First-principles data

When Cu3MnO12Se4 in #2 is calculated with r2SCAN+U shifted to the HSE06 gap, the theoretical absorption onset energy minus bandgap is 0.19 eV, the direct optical absorption onset E_onset at 10 μm⁻¹ is 3.07 eV, the direct contribution to the absorption coefficient at 589 nm is 3.2 per μm and the ideal PCE at 0.5 μm absorber thickness (direct transitions only) is 15.6 %. We ran r2SCAN+rVV10 shifted to the HSE06 gap on FIrSe2 in #156 and found that its theoretical absorption onset energy minus bandgap is 0.52 eV, its direct optical absorption onset E_onset at 10 μm⁻¹ is 2.54 eV, its direct contribution to the absorption coefficient at 589 nm is 0.00 per μm and its ideal PCE at 0.5 μm absorber thickness (direct transitions only) is 10.0 %. We ran r2SCAN+U+rVV10 shifted to the HSE06 gap on AgCrF6 in P-1 and found that its theoretical absorption onset energy minus bandgap is 0.12 eV, its direct optical absorption onset E_onset at 10 μm⁻¹ is 2.70 eV, its direct contribution to the absorption coefficient at 589 nm is 0.00 per μm and its ideal PCE at 0.5 μm absorber thickness (direct transitions only) is 10.5 %. We ran r2SCAN shifted to the HSE06 gap on Sr6Ga2RuO12 in C2/m and found that its theoretical absorption onset energy minus bandgap is 0.05 eV, its direct optical absorption onset E_onset at 10 μm⁻¹ is 1.17 eV, its direct contribution to the absorption coefficient at 589 nm is 11 per μm and its ideal PCE at 0.5 μm absorber thickness (direct transitions only) is 27.5 %. We ran r2SCAN+rVV10 shifted to the HSE06 gap on BaS4Y2 in #63 and found that its theoretical absorption onset energy minus bandgap is 0.77 eV, its direct optical absorption onset E_onset at 10 μm⁻¹ is 3.78 eV, its direct contribution to the absorption coefficient at 589 nm is 0.00 per μm and its ideal PCE at 0.5 μm absorber thickness (direct transitions only) is 6.0 %. When FMnO4P in #2 is calculated with r2SCAN+U shifted to the HSE06 gap, the theoretical absorption onset energy minus bandgap is 0.16 eV, the direct optical absorption onset E_onset at 10 μm⁻¹ is 2.70 eV, the direct contribution to the absorption coefficient at 589 nm is 1.6 per μm and the ideal PCE at 0.5 μm absorber thickness (direct transitions only) is 19.1 %. We ran r2SCAN+rVV10 shifted to the HSE06 gap on Rb2HfAs2S6 in P-3 and found that its theoretical absorption onset energy minus bandgap is 0.06 eV, its direct optical absorption onset E_onset at 10 μm⁻¹ is 2.77 eV, its direct contribution to the absorption coefficient at 589 nm is 0.00 per μm and its ideal PCE at 0.5 μm absorber thickness (direct transitions only) is 8.4 %. We ran r2SCAN+U shifted to the HSE06 gap on Ba2Nb3O12W in #166 and found that its theoretical absorption onset energy minus bandgap is 0.33 eV, its direct optical absorption onset E_onset at 10 μm⁻¹ is 3.85 eV, its direct contribution to the absorption coefficient at 589 nm is 0.96 per μm and its ideal PCE at 0.5 μm absorber thickness (direct transitions only) is 15.6 %. When MoO7Sc3 in #20 is calculated with r2SCAN+U shifted to the HSE06 gap, the theoretical absorption onset energy minus bandgap is 0.59 eV, the direct optical absorption onset E_onset at 10 μm⁻¹ is 3.53 eV, the direct contribution to the absorption coefficient at 589 nm is 0.76 per μm and the ideal PCE at 0.5 μm absorber thickness (direct transitions only) is 12.2 %. We ran r2SCAN+rVV10 shifted to the HSE06 gap on AuLa2Te5Y in #36 and found that its theoretical absorption onset energy minus bandgap is 0.42 eV, its direct optical absorption onset E_onset at 10 μm⁻¹ is 1.43 eV, its direct contribution to the absorption coefficient at 589 nm is 17 per μm and its ideal PCE at 0.5 μm absorber thickness (direct transitions only) is 10.3 %. When Sr4N2AtBr in R-3m is calculated with r2SCAN shifted to the HSE06 gap with spin–orbit coupling, the theoretical absorption onset energy minus bandgap is 0.52 eV, the direct optical absorption onset E_onset at 10 μm⁻¹ is 3.40 eV, the direct contribution to the absorption coefficient at 589 nm is 0.00 per μm and the ideal PCE at 0.5 μm absorber thickness (direct transitions only) is 9.7 %. We ran r2SCAN shifted to the HSE06 gap with spin–orbit coupling on Mg3Sb2 in #167 and found that its theoretical absorption onset energy minus bandgap is 1.63 eV, its direct optical absorption onset E_onset at 10 μm⁻¹ is 2.29 eV, its direct contribution to the absorption coefficient at 589 nm is 4.2 per μm and its ideal PCE at 0.5 μm absorber thickness (direct transitions only) is 1.5 %. We ran r2SCAN+U+rVV10 shifted to the HSE06 gap on F19MgO5V6 in #1 and found that its theoretical absorption onset energy minus bandgap is 0.18 eV, its direct optical absorption onset E_onset at 10 μm⁻¹ is 2.46 eV, its direct contribution to the absorption coefficient at 589 nm is 0.00 per μm and its ideal PCE at 0.5 μm absorber thickness (direct transitions only) is 7.5 %. We ran r2SCAN shifted to the HSE06 gap with spin–orbit coupling on Bi14PdBr16 in P-1 and found that its theoretical absorption onset energy minus bandgap is 0.20 eV, its direct optical absorption onset E_onset at 10 μm⁻¹ is 2.03 eV, its direct contribution to the absorption coefficient at 589 nm is 15 per μm and its ideal PCE at 0.5 μm absorber thickness (direct transitions only) is 27.6 %. We ran r2SCAN shifted to the HSE06 gap on O8Os2Rb3Tl in #164 and found that its theoretical absorption onset energy minus bandgap is 0.01 eV, its direct optical absorption onset E_onset at 10 μm⁻¹ is 2.46 eV, its direct contribution to the absorption coefficient at 589 nm is 0.00 per μm and its ideal PCE at 0.5 μm absorber thickness (direct transitions only) is 13.2 %. We ran r2SCAN+U+rVV10 shifted to the HSE06 gap on CsWCl6 in R-3 and found that its theoretical absorption onset energy minus bandgap is 0.62 eV, its direct optical absorption onset E_onset at 10 μm⁻¹ is 2.49 eV, its direct contribution to the absorption coefficient at 589 nm is 4.0 per μm and its ideal PCE at 0.5 μm absorber thickness (direct transitions only) is 12.2 %. When CsP2ScSe7 in #5 is calculated with r2SCAN+rVV10 shifted to the HSE06 gap, the theoretical absorption onset energy minus bandgap is 0.25 eV, the direct optical absorption onset E_onset at 10 μm⁻¹ is 2.78 eV, the direct contribution to the absorption coefficient at 589 nm is 0.00 per μm and the ideal PCE at 0.5 μm absorber thickness (direct transitions only) is 13.6 %. When Bi2S2Se in #71 is calculated with r2SCAN+rVV10 shifted to the HSE06 gap, the theoretical absorption onset energy minus bandgap is 0.13 eV, the direct optical absorption onset E_onset at 10 μm⁻¹ is 1.82 eV, the direct contribution to the absorption coefficient at 589 nm is 17 per μm and the ideal PCE at 0.5 μm absorber thickness (direct transitions only) is 29.3 %. We ran r2SCAN shifted to the HSE06 gap with spin–orbit coupling on N2O2Sr2U in #139 and found that its theoretical absorption onset energy minus bandgap is 0.21 eV, its direct optical absorption onset E_onset at 10 μm⁻¹ is 3.07 eV, its direct contribution to the absorption coefficient at 589 nm is 1.9 per μm and its ideal PCE at 0.5 μm absorber thickness (direct transitions only) is 18.5 %. When Ba8H2OSb4 in #139 is calculated with r2SCAN+rVV10 shifted to the HSE06 gap, the theoretical absorption onset energy minus bandgap is 0.03 eV, the direct optical absorption onset E_onset at 10 μm⁻¹ is 2.11 eV, the direct contribution to the absorption coefficient at 589 nm is 10 per μm and the ideal PCE at 0.5 μm absorber thickness (direct transitions only) is 31.2 %. We ran r2SCAN shifted to the HSE06 gap on Li2NpO6Tl in #146 and found that its theoretical absorption onset energy minus bandgap is 0.37 eV, its direct optical absorption onset E_onset at 10 μm⁻¹ is 3.63 eV, its direct contribution to the absorption coefficient at 589 nm is 0.00 per μm and its ideal PCE at 0.5 μm absorber thickness (direct transitions only) is 7.0 %. We ran r2SCAN shifted to the HSE06 gap on F7HgK3 in #8 and found that its theoretical absorption onset energy minus bandgap is 0.10 eV, its direct optical absorption onset E_onset at 10 μm⁻¹ is 1.47 eV, its direct contribution to the absorption coefficient at 589 nm is 0.00 per μm and its ideal PCE at 0.5 μm absorber thickness (direct transitions only) is 21.3 %. When AsBa2CdP in #36 is calculated with r2SCAN+rVV10 shifted to the HSE06 gap, the theoretical absorption onset energy minus bandgap is 0.28 eV, the direct optical absorption onset E_onset at 10 μm⁻¹ is 2.20 eV, the direct contribution to the absorption coefficient at 589 nm is 8.0 per μm and the ideal PCE at 0.5 μm absorber thickness (direct transitions only) is 25.8 %. We ran r2SCAN shifted to the HSE06 gap on Ba2LiN4Tc in #11 and found that its theoretical absorption onset energy minus bandgap is 0.27 eV, its direct optical absorption onset E_onset at 10 μm⁻¹ is 3.28 eV, its direct contribution to the absorption coefficient at 589 nm is 0.00 per μm and its ideal PCE at 0.5 μm absorber thickness (direct transitions only) is 7.9 %.